Computed values

DD-r2SCAN gives Ag_Si in Si (N↑ − N↓ equivalent to 1 μB at q = 0 and 2 μB at q = -1) (remark: the spin is unsure; from an extrapolated curve; such barriers missed their lab check, and real ones can be far lower) a classical capture barrier from the configuration-coordinate curves (electron capture at charge 0) of 1.85 eV.
DD-r2SCAN gives Ti_Ga in GaAs (N↑ − N↓ equivalent to 0 μB at q = +1 and 1 μB at q = 0) (remark: such barriers missed their lab check, and real ones can be far lower) a classical capture barrier from the configuration-coordinate curves (electron capture at charge +1) of 1.54 eV, a Marcus capture barrier (electron capture at charge +1) of 1.38 eV, a classical capture barrier from the configuration-coordinate curves (hole capture at charge 0) of 0.19 eV and a Marcus capture barrier (hole capture at charge 0) of 0.18 eV.
HISS predicts that Se_O in InGaZnO4 [#10] (with an ordered cation distribution, O site with local environment 1 Ga + 3 In, mean neighbour distance 2.15 Å, net spin moment 0 μB when the charge is +6 and 1 μB when it is +5, in a metastable geometry when it is +6) (remark: it has rearranged away from the named sites; the same atoms are lower as another defect; one charge is never the lowest (negative U); an unsure charge correction; one vibration describes it poorly; the carrier changes its orbital on the way; from an extrapolated curve; such barriers missed their lab check, and real ones can be far lower) has a classical capture barrier from the configuration-coordinate curves (electron capture at charge +6) of 0.01 eV, a Marcus capture barrier (electron capture at charge +6) of 0.01 eV and a Marcus capture barrier (hole capture at charge +5) of 0.14 eV.
HSE06 gives Au_Hf in monoclinic HfO2 [#14] (N↑ − N↓ equivalent to 0 μB at q = -1 and 1 μB at q = -2) (remark: such barriers missed their lab check, and real ones can be far lower) a classical capture barrier from the configuration-coordinate curves (electron capture at charge -1) of 0.18 eV and a Marcus capture barrier (electron capture at charge -1) of 0.17 eV.
r2SCAN gives K_Ga in GaN (N↑ − N↓ equivalent to 1 μB at q = -1 and 0 μB at q = -2) (remark: from an extrapolated curve; such barriers missed their lab check, and real ones can be far lower) a classical capture barrier from the configuration-coordinate curves (hole capture at charge -2) of 0.87 eV.
HISS predicts that S_N in beta-Si3N4 [#176] (3-coordinate N site, mean N–Si bond length 1.74 Å, spin-only moments 1 μB (charge -2) and 0 μB (charge -3), charge -2 in a higher-lying local minimum) (remark: it has rearranged away from the named sites; one charge is never the lowest (negative U); such barriers missed their lab check, and real ones can be far lower) has a classical capture barrier from the configuration-coordinate curves (electron capture at charge -2) of 0.04 eV, a Marcus capture barrier (electron capture at charge -2) of 0.04 eV and a Marcus capture barrier (hole capture at charge -3) of 1.93 eV.
DD-r2SCAN gives V_Si in HfSiO4 [#141] (N↑ − N↓ equivalent to 2 μB at q = -2 and 1 μB at q = -3) (remark: one charge is never the lowest (negative U); the spin is unsure; from an extrapolated curve; such barriers missed their lab check, and real ones can be far lower) a classical capture barrier from the configuration-coordinate curves (electron capture at charge -2) of 1.97 eV and a classical capture barrier from the configuration-coordinate curves (hole capture at charge -3) of 0.72 eV.
HSE06 gives As_O in monoclinic Ga2O3 (3-coordinate O site, mean O–Ga bond length 1.87 Å, spin-only moments 1 μB (charge +2) and 0 μB (charge +1), charge +2 in a higher-lying local minimum) (remark: one charge is never the lowest (negative U); the carrier changes its orbital on the way; the host also self-traps holes; from an extrapolated curve; such barriers missed their lab check, and real ones can be far lower) a classical capture barrier from the configuration-coordinate curves (hole capture at charge +1) of 0.01 eV.
HISS gives V_In in cubic In2O3 (In site surrounded by 6 O atoms averaging 2.19 Å away, m_tot(q = +2) = 3 μB, m_tot(q = +1) = 2 μB) (remark: the same atoms are lower as another defect; the spin is unsure; from an extrapolated curve; such barriers missed their lab check, and real ones can be far lower) a classical capture barrier from the configuration-coordinate curves (electron capture at charge +2) of 0.28 eV.
HISS predicts that Hg_Zr in monoclinic ZrO2 [#14] (N↑ − N↓ equivalent to 1 μB at q = -1 and 0 μB at q = -2) (remark: one charge is never the lowest (negative U); the carrier changes its orbital on the way; such barriers missed their lab check, and real ones can be far lower) has a classical capture barrier from the configuration-coordinate curves (electron capture at charge -1) of 2.35 eV and a Marcus capture barrier (electron capture at charge -1) of 2.45 eV.
HISS gives Ir on In's site in zinc-blende InP [F-43m] (net spin 1 μB at charge +1 and 2 μB at charge 0) (remark: the spin is unsure; from an extrapolated curve; such barriers missed their lab check, and real ones can be far lower) a classical capture barrier from the configuration-coordinate curves (electron capture at charge +1) of 0.68 eV and a classical capture barrier from the configuration-coordinate curves (hole capture at charge 0) of 0.36 eV.
HISS predicts that Ag on Ti's site in rutile TiO2 [P42/mnm] (net spin 0 μB at charge -1 and 1 μB at charge -2, in a metastable form at charge -2) (remark: the spin is unsure; a lower electronic state was found; depends on the cell's size; the host also self-traps holes; such barriers missed their lab check, and real ones can be far lower) has a classical capture barrier from the configuration-coordinate curves (hole capture at charge -2) of 0.05 eV and a Marcus capture barrier (hole capture at charge -2) of 0.01 eV.
HSE06 predicts that O_i in corundum (Al2O3) (N↑ − N↓ equivalent to 1 μB at q = -1 and 0 μB at q = -2) (remark: one charge is never the lowest (negative U); such barriers missed their lab check, and real ones can be far lower) has a classical capture barrier from the configuration-coordinate curves (electron capture at charge -1) of 0.18 eV, a Marcus capture barrier (electron capture at charge -1) of 0.19 eV and a Marcus capture barrier (hole capture at charge -2) of 0.09 eV.
r2SCAN predicts that Co_Hf in HfZrO4 [#7] (spin-polarized, total moment 4 μB at charge state +1 and 5 μB at charge state 0, not the lowest-energy structure but a metastable one at charge state +1) (remark: the same atoms are lower as another defect; may be a broken-symmetry spin state; a lower electronic state was found; the spin is unsure; such barriers missed their lab check, and real ones can be far lower) has a classical capture barrier from the configuration-coordinate curves (electron capture at charge +1) of 2.38 eV.
HISS gives Ni_i in 4H-SiC (spin-polarized, total moment 2 μB at charge state +2 and 1 μB at charge state +1, not the lowest-energy structure but a metastable one at charge state +1) (remark: such barriers missed their lab check, and real ones can be far lower) a classical capture barrier from the configuration-coordinate curves (hole capture at charge +1) of 0.00 eV and a Marcus capture barrier (hole capture at charge +1) of 0.01 eV.
r2SCAN gives B_Si in quartz (SiO2) [#154] (spin-polarized, total moment 2 μB at charge state +1 and 1 μB at charge state 0, not the lowest-energy structure but a metastable one at charge state +1) (remark: the same atoms are lower as another defect; one charge would lose its carrier to a band; one vibration describes it poorly; such barriers missed their lab check, and real ones can be far lower) a classical capture barrier from the configuration-coordinate curves (hole capture at charge 0) of 0.26 eV.
HISS gives Mn on Zn's site in wurtzite ZnO [P63mc] (net spin 3 μB at charge +2 and 4 μB at charge +1) (remark: from an extrapolated curve; such barriers missed their lab check, and real ones can be far lower) a classical capture barrier from the configuration-coordinate curves (electron capture at charge +2) of 0.56 eV, a Marcus capture barrier (electron capture at charge +2) of 0.74 eV and a Marcus capture barrier (hole capture at charge +1) of 0.21 eV.
HISS gives Sb on Si's site next to a vacancy of Ge in zinc-blende SiGe [F-43m] (an ordered alloy, net spin 1 μB at charge 0 and 0 μB at charge -1) (remark: the same atoms are lower as another defect; may be a broken-symmetry spin state; it has rearranged away from the named sites; a lower electronic state was found; the carrier changes its orbital on the way; a real capture probably passes through an excited state; one vibration describes it poorly; from an extrapolated curve; such barriers missed their lab check, and real ones can be far lower) a classical capture barrier from the configuration-coordinate curves (electron capture at charge 0) of 0.16 eV.
HISS gives interstitial C in wurtzite AlN [P63mc] (net spin 1 μB at charge -1 and 0 μB at charge -2, in a metastable form at charge -2) (remark: such barriers missed their lab check, and real ones can be far lower) a classical capture barrier from the configuration-coordinate curves (electron capture at charge -1) of 0.02 eV and a Marcus capture barrier (electron capture at charge -1) of 0.01 eV.
HSE06 predicts that Al_C in cubic diamond (C) (N↑ − N↓ equivalent to 2 μB at q = +1 and 1 μB at q = 0) (remark: such barriers missed their lab check, and real ones can be far lower) has a classical capture barrier from the configuration-coordinate curves (hole capture at charge 0) of 0.02 eV.